First-principles data

Within r2SCAN+rVV10 with HSE06 band edges, F on Se's site in Cu2CdGeTe2Se2 (space group C2) (in the growth that favours it most) is found to have a midgap formation energy of 1.53 eV.